First-principles data

Crystal	Case	Method	Remark	Reactive adsorption energy from the gas (negative if exothermic) [eV]
F2 adsorbed on α-cristobalite SiO2(101) with 4.9 single silanols per nm²	coverage 0.61 per nm², reacted: split into F (on Si) and OHF (with OH from the surface, unbound), 1 F-F bond opened	ωB97M-V//r2SCAN+rVV10	the same calculation in r2SCAN+rVV10 missed its lab check; other products may be lower	-2.13
SiMe3F adsorbed on bare Si(100), with buckled dimers (p(2×2))	coverage 0.85 per nm², reacted: split into SiC3H9 (on Si) and F (on Si), 1 Si-F bond opened	ωB97M-V//r2SCAN+rVV10	the same calculation in r2SCAN+rVV10 missed its lab check; other products may be lower	-2.19
adsorbed MoCl5 on a bare monoclinic HfO2 (-111) surface	coverage 0.76 per nm², reacted: split into MoCl4 (on Hf and O) and Cl (on Hf), 1 Mo-Cl bond opened	HSE06-D3//r2SCAN+rVV10	not checked against measurements; other products may be lower	-5.06